Calculated properties

Compound, Symmetry, Case, Functional, Remark, Magnetization M [μ_B/atom]
TiMnRh2, P4/mmm, -, LDA, not the ground state; doubtful: it relaxed to a cell whose proportions differ from the given one's by over 8%, 0.70
MoCrPt6, No. 123, +3% biaxial strain in the (100) plane, r2SCAN, -, 0.58